Calculated properties

NiAl in Pm-3m, Ca migration by the vacancy mechanism, starting from Ca on Ni's site and a vacancy of Ni, whose lowest pair has Ca moved to Al's site / r2SCAN / Ca magnetic moment at the saddle point 0 μB / relaxation volume ΔV_rel at the transition state 21.4 Å³ / minimum Ca-Ni distance at the transition state 2.36 Å / minimum Ca-Al distance at the transition state 2.78 Å